AlN (No. 187)
functional: AM05
remark: doubtful: it includes the strain energy of another functional's geometry
energy relative to the wurtzite structure: 757.5 meV/atom